Relaxed structures from a DFT study of these cases:
- an O vacancy with 2 N in place of 2 O beside it near the interface of amorphous Al2O3 on β-Ga2O3(-201)
- an O vacancy near the interface of amorphous Al2O3 on β-Ga2O3(-201)

They can include metastable forms and reference structures, such as a clean host or a free molecule. Learned potentials proposed many of the starting structures, and made any amorphous part.

A periodic cell (Al48Ga60N2O159, charge +2), relaxed in HSE06:
269
Lattice="10.5862 0 0 0.3246 10.5813 0 0 0 25.3893" pbc="T T T"
Al 0.457 9.909 0.04
Ga 5.966 8.676 0.128
Ga 3.671 6.653 0.222
Ga 7.834 0.136 0.448
Ga 9.873 2.242 0.369
Ga 1.683 4.231 0.433
O 3.371 4.85 0.81
O 5.441 6.942 0.785
O 7.599 9.07 1.039
O 0.991 2.661 1.076
O 0.394 5.506 1.073
O 4.758 9.95 1.111
O 9.59 0.46 1.188
O 3.882 1.904 1.24
O 6.205 4.002 1.151
O 8.387 6.127 1.179
O 6.646 1.428 1.261
O 2.612 7.686 1.297
O 10.488 8.487 1.326
O 1.844 10.42 1.326
O 8.832 3.379 1.436
Ga 6.459 5.89 2.016
Ga 4.34 3.764 2.078
Ga 2.078 1.603 2.235
Ga 1.041 7.184 2.25
Ga 8.692 8.026 2.196
Ga 3.214 9.274 2.168
Ga 5.069 0.797 2.417
Ga 7.274 2.904 2.474
Ga 9.386 4.944 2.486
Ga 10.85 10.112 2.639
O 4.94 5.313 3.114
O 2.767 3.215 3.161
O 7.12 7.367 3.157
O 3.322 0.393 3.307
O 5.513 2.528 3.338
O 9.904 6.715 3.267
O 7.671 4.637 3.368
O 2.079 6.038 3.444
O 4.29 8.197 3.434
O 1.493 8.837 3.421
O 0.627 1.084 3.495
O 9.259 9.458 3.461
O 6.457 10.268 3.525
O 8.323 1.778 3.617
O 10.528 3.937 3.592
Ga 3.794 6.5 3.951
Ga 5.993 8.545 4.012
Ga 1.668 4.362 4.069
Ga 7.799 0.113 4.16
Ga 10.01 2.272 4.154
Ga 9.789 6.882 5.132
Ga 3.221 0.534 5.156
Ga 5.409 2.657 5.19
Ga 7.586 4.77 5.212
Ga 1.413 8.963 5.254
O 4.915 0.979 5.741
O 9.285 5.218 5.745
O 7.094 3.094 5.783
O 0.872 7.295 5.762
O 3.089 9.455 5.778
O 1.526 4.496 5.945
O 3.697 6.613 5.872
O 5.891 8.723 5.908
O 7.722 0.273 6.012
O 2.104 1.717 6.007
O 9.896 2.397 6.014
O 4.269 3.844 5.975
O 6.446 5.97 5.96
O 8.649 8.052 5.963
O 10.833 10.169 6.022
Ga 4.887 5.403 6.939
Ga 4.135 8.366 6.94
Ga 0.526 1.153 6.99
Ga 8.14 2.042 7.032
Ga 2.711 3.275 6.973
Ga 10.313 4.162 6.99
Ga 1.934 6.246 6.954
Ga 7.092 7.49 6.951
Ga 9.264 9.591 6.976
Ga 6.289 10.494 6.966
O 6.575 1.452 8.035
O 0.946 2.926 8.009
O 8.762 3.589 8.041
O 3.138 5.047 8.005
O 0.381 5.677 8.015
O 5.312 7.152 7.981
O 2.558 7.8 7.96
O 7.511 9.234 7.975
O 4.754 9.92 8.004
O 9.351 0.809 8.051
O 5.93 4.37 8.239
O 1.549 0.101 8.262
O 3.745 2.241 8.261
O 8.108 6.44 8.255
O 10.277 8.551 8.26
Ga 3.256 0.54 8.728
Ga 1.403 8.976 8.746
Ga 5.448 2.692 8.759
Ga 7.616 4.776 8.843
Ga 9.809 6.861 8.797
Ga 0.815 3.105 9.841
Ga 5.226 7.278 9.834
Ga 7.446 9.364 9.81
Ga 9.26 0.969 9.897
Ga 3.029 5.198 9.859
O 6.91 7.714 10.438
O 0.376 1.431 10.5
O 2.504 3.521 10.45
O 4.706 5.635 10.473
O 9.087 9.878 10.499
N 5.973 0.023 10.648
O 3.149 0.695 10.627
O 5.38 2.851 10.65
O 10.263 4.298 10.643
O 4.042 8.455 10.616
O 1.289 9.114 10.622
O 8.143 2.193 10.704
O 7.501 4.901 10.735
O 1.86 6.375 10.669
O 9.691 7.03 10.678
Ga 3.656 2.488 11.541
Ga 1.413 0.244 11.571
Ga 2.489 7.901 11.629
Ga 4.692 9.99 11.564
Ga 6.558 1.626 11.675
Ga 8.756 3.713 11.716
Ga 0.3 5.816 11.68
Ga 7.925 6.676 11.712
Ga 10.115 8.772 11.69
Ga 5.756 4.588 11.766
O 4.805 1.28 12.684
O 4.161 4.013 12.666
O 6.358 6.132 12.732
O 8.552 8.206 12.72
O 2.871 9.64 12.652
O 10.801 10.327 12.672
O 1.359 4.736 12.848
O 9.142 5.449 12.78
O 0.671 7.59 12.8
N 7.584 0.538 12.918
O 2.301 1.792 12.894
O 9.882 2.651 12.857
O 6.972 3.313 12.93
O 5.697 8.985 12.851
O 3.466 6.926 12.959
Ga 9.348 0.984 13.395
Ga 0.994 3.043 13.365
Ga 5.17 7.341 13.422
Ga 7.382 9.403 13.441
Ga 3.015 5.228 13.457
Al 3.787 1.298 14.079
Al 2.624 9.717 14.424
Al 9.143 5.575 14.574
Al 0.449 7.739 14.599
Al 6.967 3.497 14.733
O 4.241 10.272 14.852
O 10.735 6.078 15.117
O 1.267 0.347 15.174
O 9.222 1.222 15.221
O 0.905 3.022 15.189
O 8.661 3.978 15.156
O 5.625 4.618 15.209
O 2.019 8.288 15.205
O 2.881 5.161 15.268
O 7.946 6.71 15.282
O 5.271 7.462 15.28
O 7.168 9.597 15.287
O 3.488 2.391 15.406
O 9.858 8.858 15.461
Al 6.338 6.167 15.924
Al 9.906 2.879 16.012
Al 1.851 1.773 16.112
Al 4.004 3.986 16.11
Al 5.395 9.105 16.121
O 6.895 2.361 16.151
Al 10.405 10.503 16.231
Al 7.005 0.572 16.284
Al 1.363 5.267 16.436
Al 8.395 8.148 16.385
O 5.45 0.106 17.03
Al 2.188 8.409 17.018
O 10.54 4.244 17.128
O 0.096 1.555 17.16
O 3.827 9.08 17.233
O 8.314 0.008 17.324
O 6.715 8.097 17.307
O 2.594 4.266 17.426
O 6.829 5.285 17.36
O 1.401 6.86 17.366
O 0.93 9.618 17.458
O 2.541 1.095 17.63
O 4.961 3.583 17.663
O 9.233 7.144 17.69
Al 6.753 3.412 17.841
Al 3.968 0.125 17.961
Al 8.173 5.842 18.339
Al 0.985 0.546 18.359
O 8.43 4.058 18.663
Al 0.239 7.354 18.735
Al 10.203 4.024 18.838
Al 3.71 4.154 18.75
Al 7.758 0.502 18.981
O 6.613 1.911 18.957
Al 6.607 8.206 19.111
O 10.568 5.68 19.548
O 2.06 7.894 19.613
O 4.364 0.437 19.669
O 4.12 5.574 19.676
O 7.463 6.714 19.705
O 4.895 8.333 19.688
O 7.524 9.566 19.732
O 0.449 2.823 19.82
O 10.258 8.554 19.924
O 1.13 0.15 19.99
O 9.119 0.664 19.982
O 3.443 2.927 19.984
Al 3.568 7.186 20.142
Al 5.205 2.079 20.231
Al 1.903 3.033 20.823
Al 4.412 9.7 20.808
O 5.794 3.7 20.917
Al 1.206 9.069 20.854
Al 9.048 9.541 20.939
Al 10.516 1.227 20.987
Al 4.998 5.28 21.331
Al 0.266 5.76 21.309
Al 7.952 6.451 21.41
O 1.622 4.623 21.651
O 9.187 5.174 21.824
O 4.07 6.849 21.808
O 2.905 9.389 21.756
O 5.443 1.452 21.914
O 8.623 7.978 21.937
O 1.533 1.8 21.966
O 0.866 7.267 21.982
O 10.588 10.176 21.955
O 6.372 6.213 22.074
O 5.536 9.295 22.082
O 9.476 2.167 22.268
O 8.134 10.493 22.348
Al 5.588 3.1 22.74
O 4.253 4.357 22.718
Al 6.146 0.045 22.758
Al 5.463 7.624 22.839
Al 8.861 3.691 22.928
Al 2.622 4.734 23.155
Al 9.239 0.612 23.263
O 7.159 3.659 23.48
Al 3.082 9.38 23.558
Al 1.715 1.697 23.697
Al 0.957 7.337 23.721
Al 8.606 8.266 23.693
O 6.897 7.943 23.994
O 3.031 0.504 24.096
O 2.037 3.389 24.142
O 2.175 6.105 24.199
O 9.847 7.013 24.239
O 4.247 8.134 24.188
O 1.507 8.917 24.257
O 0.221 0.998 24.372
O 5.244 2.375 24.38
O 9.722 4.131 24.418
O 9.399 9.698 24.427
O 6.166 10.472 24.5
O 8.248 1.65 24.69
Al 6.781 2.841 25.142
Al 4.464 0.94 25.15
Al 9.571 5.639 25.311

A periodic cell (Al48Ga60N2O159, charge +1, net moment 1 μB), relaxed in HSE06:
269
Lattice="10.5862 0 0 0.3246 10.5813 0 0 0 25.3893" pbc="T T T"
Al 0.459 9.912 0.037
Ga 5.964 8.68 0.119
Ga 3.667 6.659 0.22
Ga 7.835 0.139 0.447
Ga 9.869 2.247 0.365
Ga 1.68 4.236 0.432
O 3.368 4.855 0.81
O 5.439 6.945 0.779
O 7.597 9.073 1.033
O 0.987 2.665 1.072
O 0.391 5.511 1.069
O 4.755 9.955 1.11
O 9.59 0.464 1.184
O 3.879 1.908 1.24
O 6.201 4.006 1.151
O 8.386 6.132 1.176
O 6.643 1.432 1.261
O 2.608 7.692 1.297
O 10.487 8.492 1.324
O 1.842 10.424 1.325
O 8.826 3.383 1.435
Ga 6.454 5.896 2.018
Ga 4.336 3.769 2.082
Ga 2.074 1.609 2.236
Ga 8.688 8.032 2.195
Ga 3.212 9.279 2.171
Ga 1.038 7.192 2.255
Ga 5.065 0.802 2.421
Ga 7.269 2.909 2.477
Ga 9.382 4.95 2.486
Ga 10.846 10.118 2.638
O 4.934 5.321 3.114
O 2.76 3.223 3.159
O 7.114 7.374 3.153
O 3.316 0.4 3.308
O 5.507 2.535 3.34
O 9.898 6.722 3.267
O 7.665 4.645 3.367
O 2.077 6.04 3.441
O 4.288 8.198 3.43
O 1.487 8.844 3.423
O 0.621 1.092 3.49
O 9.252 9.466 3.453
O 6.456 10.271 3.52
O 8.322 1.78 3.612
O 10.526 3.94 3.586
Ga 3.789 6.506 3.961
Ga 5.988 8.55 4.018
Ga 1.664 4.368 4.077
Ga 7.794 0.117 4.166
Ga 10.005 2.279 4.159
Ga 9.778 6.893 5.138
Ga 3.212 0.542 5.163
Ga 5.4 2.667 5.199
Ga 7.577 4.78 5.216
Ga 1.401 8.973 5.261
O 4.91 0.983 5.733
O 9.28 5.223 5.736
O 7.091 3.099 5.774
O 0.868 7.299 5.753
O 3.083 9.458 5.769
O 1.519 4.505 5.947
O 3.688 6.621 5.875
O 5.881 8.73 5.907
O 7.712 0.282 6.012
O 2.094 1.729 6.005
O 9.889 2.409 6.013
O 4.256 3.857 5.969
O 6.434 5.979 5.959
O 8.636 8.067 5.954
O 10.817 10.184 6.01
Ga 0.514 1.163 6.998
Ga 8.13 2.052 7.041
Ga 2.706 3.283 6.986
Ga 10.304 4.172 6.997
Ga 4.878 5.409 6.953
Ga 1.922 6.257 6.965
Ga 7.082 7.503 6.956
Ga 4.122 8.376 6.95
Ga 9.255 9.604 6.986
Ga 6.279 10.506 6.975
O 6.565 1.462 8.032
O 0.938 2.937 8.009
O 8.75 3.603 8.038
O 3.127 5.057 8.009
O 0.367 5.689 8.014
O 5.299 7.159 7.983
O 2.542 7.814 7.961
O 7.497 9.245 7.974
O 4.738 9.932 7.998
O 9.342 0.822 8.051
O 1.543 0.101 8.244
O 5.925 4.364 8.232
O 8.108 6.448 8.236
O 10.28 8.55 8.238
O 3.75 2.243 8.256
Ga 3.242 0.55 8.74
Ga 5.45 2.692 8.803
Ga 7.604 4.794 8.846
Ga 9.799 6.874 8.812
Ga 1.391 8.989 8.773
Ga 0.8 3.113 9.848
Ga 5.211 7.287 9.847
Ga 7.434 9.378 9.82
Ga 9.247 0.972 9.913
Ga 3.019 5.208 9.873
O 2.497 3.525 10.438
O 6.903 7.717 10.416
O 0.37 1.436 10.482
O 4.702 5.636 10.464
O 9.096 9.863 10.45
O 3.121 0.692 10.62
O 10.246 4.303 10.644
O 4.025 8.466 10.62
O 1.27 9.131 10.637
N 5.982 0.029 10.686
O 8.127 2.166 10.745
O 5.387 2.841 10.67
O 7.503 4.925 10.719
O 1.848 6.384 10.677
O 9.685 7.043 10.682
Ga 3.649 2.493 11.534
Ga 1.375 0.277 11.622
Ga 2.469 7.918 11.645
Ga 4.676 10.014 11.567
Ga 8.725 3.719 11.72
Ga 0.281 5.822 11.689
Ga 7.911 6.708 11.725
Ga 10.089 8.804 11.715
Ga 6.586 1.57 11.808
Ga 5.76 4.585 11.773
O 4.726 1.283 12.646
O 4.143 4.022 12.654
O 6.341 6.16 12.715
O 8.508 8.27 12.69
O 2.831 9.641 12.667
O 10.718 10.381 12.663
O 9.146 5.478 12.779
O 0.659 7.606 12.813
O 2.249 1.785 12.881
O 9.843 2.653 12.865
O 6.98 3.414 12.887
O 1.345 4.732 12.85
O 5.681 9.009 12.852
O 3.459 6.933 12.963
N 7.376 0.74 13.342
Ga 9.204 1.003 13.414
Ga 0.954 3.035 13.367
Ga 5.167 7.367 13.423
Ga 7.368 9.513 13.43
Ga 3.005 5.229 13.455
Al 3.772 1.279 14.075
Al 2.65 9.695 14.446
Al 9.166 5.544 14.574
Al 0.481 7.718 14.617
Al 7.006 3.407 14.701
O 4.251 10.271 14.844
O 8.691 3.94 15.136
O 10.762 6.052 15.119
O 1.288 0.319 15.197
O 0.924 3.021 15.196
O 5.647 4.537 15.182
O 2.06 8.256 15.22
O 9.294 1.219 15.273
O 2.903 5.152 15.27
O 7.967 6.658 15.283
O 5.288 7.405 15.286
O 7.243 9.412 15.327
O 3.491 2.38 15.394
O 9.911 8.833 15.469
Al 6.357 6.083 15.864
Al 9.928 2.852 16.023
Al 7.113 0.548 16.106
Al 1.867 1.765 16.117
Al 4.024 3.961 16.094
O 6.957 2.357 16.188
Al 5.497 9.021 16.172
Al 10.466 10.477 16.226
Al 8.387 8.151 16.341
Al 1.377 5.242 16.432
O 5.537 0.095 16.956
Al 2.246 8.376 17.031
O 10.546 4.232 17.133
O 0.172 1.547 17.188
O 3.892 9.056 17.237
O 6.822 5.256 17.339
O 6.715 8.059 17.345
O 8.666 10.562 17.284
O 2.6 4.236 17.421
O 1.425 6.838 17.373
O 0.987 9.585 17.468
O 2.609 1.073 17.614
O 4.966 3.558 17.658
O 9.233 7.138 17.674
Al 6.766 3.377 17.811
Al 4.058 0.127 17.9
Al 1.065 0.514 18.343
Al 8.158 5.838 18.308
Al 3.717 4.135 18.742
O 8.432 4.063 18.664
Al 0.228 7.352 18.706
Al 10.2 4.031 18.84
Al 7.755 0.48 18.92
O 6.622 1.903 18.964
Al 6.616 8.185 19.123
O 10.583 5.686 19.546
O 4.401 0.419 19.637
O 2.085 7.905 19.611
O 4.119 5.555 19.681
O 7.472 6.692 19.702
O 4.91 8.307 19.707
O 7.529 9.556 19.721
O 0.434 2.84 19.845
O 10.27 8.553 19.911
O 1.13 0.164 19.988
O 9.093 0.656 19.973
O 3.447 2.914 19.986
Al 3.575 7.172 20.145
Al 5.226 2.066 20.22
Al 1.905 3.033 20.823
Al 1.213 9.075 20.837
Al 4.42 9.695 20.785
O 5.799 3.691 20.927
Al 9.048 9.548 20.913
Al 10.499 1.237 20.958
Al 5.002 5.269 21.331
Al 0.275 5.762 21.3
Al 7.959 6.441 21.4
O 1.632 4.627 21.652
O 2.912 9.398 21.748
O 9.196 5.171 21.826
O 4.067 6.835 21.816
O 5.442 1.443 21.912
O 8.627 7.974 21.921
O 10.586 10.181 21.942
O 1.53 1.803 21.967
O 0.872 7.267 21.979
O 6.377 6.211 22.068
O 5.531 9.292 22.078
O 9.468 2.165 22.264
O 8.134 10.475 22.356
Al 5.589 3.092 22.737
O 4.258 4.353 22.725
Al 6.143 0.038 22.754
Al 5.463 7.621 22.831
Al 8.861 3.69 22.924
Al 2.627 4.739 23.154
Al 9.245 0.606 23.25
O 7.159 3.659 23.481
Al 3.086 9.386 23.547
Al 1.714 1.702 23.693
Al 0.958 7.342 23.715
Al 8.607 8.277 23.672
O 6.9 7.946 23.985
O 3.03 0.508 24.096
O 2.037 3.395 24.142
O 2.177 6.11 24.2
O 9.846 7.019 24.233
O 4.248 8.139 24.185
O 1.511 8.921 24.252
O 0.221 1.002 24.37
O 5.244 2.373 24.38
O 9.719 4.133 24.419
O 9.406 9.698 24.424
O 6.161 10.47 24.498
O 8.246 1.651 24.69
Al 6.78 2.842 25.143
Al 4.462 0.94 25.152
Al 9.57 5.646 25.306

A periodic cell (Al48Ga60N2O159, charge +1, net moment 1 μB), relaxed in HSE06:
269
Lattice="10.5862 0 0 0.3246 10.5813 0 0 0 25.3893" pbc="T T T"
Al 0.457 9.912 0.035
Ga 5.953 8.675 0.109
Ga 3.654 6.651 0.227
Ga 7.824 0.135 0.44
Ga 9.858 2.242 0.37
Ga 1.672 4.229 0.437
O 3.359 4.847 0.816
O 5.428 6.938 0.769
O 7.589 9.066 1.023
O 0.978 2.657 1.069
O 0.386 5.507 1.072
O 4.747 9.952 1.106
O 9.58 0.457 1.18
O 3.871 1.903 1.239
O 6.189 3.999 1.153
O 8.375 6.125 1.178
O 6.632 1.425 1.257
O 2.593 7.687 1.296
O 10.473 8.486 1.327
O 1.831 10.417 1.327
O 8.809 3.376 1.435
Ga 6.433 5.888 2.019
Ga 4.32 3.759 2.089
Ga 2.056 1.6 2.242
Ga 8.669 8.025 2.198
Ga 3.199 9.272 2.171
Ga 1.023 7.186 2.264
Ga 5.048 0.793 2.424
Ga 7.252 2.897 2.481
Ga 9.36 4.942 2.496
Ga 10.825 10.107 2.64
O 4.915 5.315 3.115
O 2.74 3.214 3.16
O 7.091 7.367 3.152
O 3.298 0.389 3.31
O 5.489 2.523 3.346
O 9.874 6.713 3.275
O 7.644 4.632 3.374
O 2.058 6.029 3.444
O 4.268 8.186 3.43
O 1.463 8.834 3.428
O 0.599 1.083 3.49
O 9.229 9.459 3.457
O 6.435 10.258 3.523
O 8.301 1.769 3.62
O 10.505 3.927 3.589
Ga 3.768 6.494 3.972
Ga 5.965 8.539 4.026
Ga 1.642 4.357 4.085
Ga 7.769 0.108 4.178
Ga 9.985 2.266 4.171
Ga 9.741 6.878 5.15
Ga 3.181 0.523 5.17
Ga 5.367 2.646 5.209
Ga 7.546 4.758 5.225
Ga 1.365 8.958 5.269
O 4.88 0.962 5.741
O 9.247 5.204 5.747
O 7.057 3.078 5.788
O 0.833 7.283 5.758
O 3.052 9.439 5.77
O 3.657 6.601 5.881
O 5.846 8.706 5.915
O 7.664 0.266 6.025
O 2.061 1.713 6.003
O 9.856 2.393 6.025
O 4.22 3.838 5.971
O 1.489 4.488 5.952
O 6.4 5.944 5.983
O 8.596 8.051 5.972
O 10.781 10.17 6.022
Ga 0.486 1.148 7.01
Ga 2.676 3.258 6.998
Ga 10.272 4.147 7.008
Ga 4.84 5.376 6.973
Ga 1.887 6.235 6.97
Ga 7.036 7.484 6.97
Ga 4.085 8.354 6.957
Ga 9.211 9.595 7.003
Ga 6.236 10.492 7
Ga 8.08 2.032 7.058
O 9.283 0.796 8.05
O 0.91 2.917 8.014
O 3.092 5.034 8.015
O 0.327 5.669 8.016
O 5.258 7.127 7.993
O 2.501 7.796 7.96
O 7.441 9.23 8.003
O 4.702 9.904 8.012
O 6.523 1.441 8.081
O 8.712 3.574 8.058
O 1.523 0.085 8.249
O 8.062 6.422 8.244
O 10.24 8.535 8.241
O 3.722 2.215 8.263
O 5.871 4.316 8.275
Ga 3.219 0.528 8.776
Ga 7.556 4.768 8.845
Ga 9.756 6.857 8.799
Ga 1.354 8.977 8.769
Ga 5.395 2.652 8.893
Ga 9.15 0.942 9.909
Ga 0.791 3.063 9.865
Ga 2.982 5.15 9.887
Ga 5.162 7.245 9.856
Ga 7.345 9.365 9.854
O 0.277 1.389 10.417
O 6.854 7.68 10.424
O 2.481 3.481 10.455
O 4.664 5.593 10.476
O 9.022 9.828 10.453
O 3.135 0.657 10.648
O 3.976 8.421 10.621
O 1.216 9.116 10.632
O 10.209 4.239 10.667
O 7.456 4.873 10.726
O 1.809 6.349 10.672
O 9.646 7.008 10.672
O 5.306 2.758 10.779
N 6.252 10.571 10.831
O 8.044 2.067 10.857
Ga 1.306 0.308 11.608
Ga 2.413 7.89 11.634
Ga 4.583 9.956 11.623
Ga 3.552 2.424 11.745
Ga 8.663 3.678 11.709
Ga 0.233 5.791 11.662
Ga 7.868 6.666 11.725
Ga 10.06 8.775 11.684
Ga 5.691 4.541 11.788
Ga 6.471 1.546 11.969
O 1.97 1.809 12.623
O 2.799 9.629 12.623
O 10.631 10.364 12.647
O 4.086 4.023 12.691
O 6.308 6.106 12.727
O 8.491 8.232 12.674
O 9.11 5.474 12.784
O 0.643 7.611 12.805
O 5.679 8.927 12.834
O 9.714 2.652 12.918
O 6.935 3.374 12.927
O 1.266 4.756 12.875
O 4.674 1.26 12.954
O 3.414 6.921 12.973
Ga 0.853 3.043 13.305
Ga 9.141 0.976 13.398
Ga 5.129 7.306 13.443
Ga 7.35 9.42 13.438
Ga 2.938 5.222 13.456
N 7.281 0.695 13.568
Al 2.669 9.698 14.374
Al 9.199 5.573 14.576
Al 0.507 7.727 14.609
Al 4.571 0.982 14.718
Al 7.055 3.474 14.719
O 4.324 9.921 14.84
O 0.941 2.969 15.143
O 8.748 3.966 15.149
O 0.206 6.069 15.132
O 1.31 0.288 15.167
O 5.67 4.537 15.206
O 2.083 8.27 15.204
O 9.258 1.165 15.28
O 2.904 5.107 15.266
O 7.992 6.66 15.313
O 5.29 7.341 15.304
O 7.273 9.336 15.322
O 3.604 2.292 15.417
O 9.944 8.839 15.463
Al 7.378 0.604 15.841
Al 6.386 6.071 15.877
Al 1.93 1.741 16.006
Al 9.976 2.861 16.03
Al 4.051 3.94 16.095
Al 5.494 8.988 16.103
O 7.044 2.397 16.171
Al 10.553 10.45 16.194
Al 1.426 5.268 16.445
Al 8.402 8.195 16.368
O 5.409 0.353 16.503
Al 2.306 8.401 17.007
O 10.618 4.226 17.126
O 0.164 1.525 17.152
O 8.631 10.505 17.24
O 3.957 9.099 17.268
O 2.656 4.259 17.427
O 6.842 5.277 17.366
O 1.479 6.863 17.373
O 6.697 8.154 17.366
O 1.041 9.593 17.463
O 2.619 1.098 17.559
O 5.008 3.539 17.663
O 9.257 7.163 17.682
Al 4.104 0.203 17.801
Al 6.813 3.377 17.799
Al 1.092 0.544 18.323
Al 8.197 5.851 18.315
O 8.48 4.07 18.64
Al 3.765 4.136 18.747
Al 0.276 7.376 18.709
Al 10.244 4.043 18.829
Al 7.792 0.469 18.875
O 6.657 1.889 18.93
Al 6.623 8.193 19.14
O 4.476 0.41 19.543
O 10.609 5.697 19.537
O 2.092 7.899 19.628
O 4.14 5.556 19.692
O 7.496 6.704 19.701
O 4.921 8.291 19.724
O 7.546 9.569 19.717
O 0.469 2.844 19.828
O 9.122 0.666 19.937
O 10.291 8.573 19.907
O 1.16 0.185 19.968
O 3.478 2.899 19.975
Al 5.269 2.068 20.191
Al 3.582 7.17 20.166
Al 4.446 9.714 20.745
Al 1.936 3.034 20.818
Al 1.234 9.101 20.825
Al 10.515 1.25 20.944
O 5.826 3.688 20.914
Al 9.062 9.562 20.906
Al 5.022 5.266 21.333
Al 0.292 5.764 21.297
Al 7.976 6.453 21.401
O 1.652 4.629 21.643
O 2.938 9.42 21.726
O 9.209 5.177 21.817
O 4.071 6.823 21.835
O 5.441 1.433 21.884
O 8.642 7.987 21.92
O 10.603 10.199 21.926
O 1.543 1.811 21.964
O 0.88 7.265 21.985
O 6.389 6.22 22.058
O 5.547 9.298 22.052
O 9.479 2.175 22.252
O 8.145 10.498 22.338
Al 6.154 0.038 22.743
Al 5.596 3.079 22.725
O 4.266 4.336 22.71
Al 5.468 7.631 22.823
Al 8.866 3.696 22.919
Al 9.254 0.616 23.244
Al 2.641 4.744 23.151
O 7.161 3.655 23.472
Al 3.093 9.398 23.533
Al 1.715 1.71 23.692
Al 0.966 7.343 23.719
Al 8.615 8.273 23.675
O 6.905 7.947 23.977
O 3.031 0.517 24.091
O 2.034 3.405 24.14
O 2.196 6.118 24.199
O 9.853 7.018 24.237
O 4.26 8.162 24.176
O 1.517 8.928 24.242
O 0.221 1.005 24.365
O 5.249 2.365 24.369
O 9.713 4.137 24.418
O 9.41 9.701 24.412
O 6.164 10.469 24.488
O 8.244 1.65 24.686
Al 6.779 2.843 25.141
Al 4.464 0.938 25.151
Al 9.566 5.646 25.312
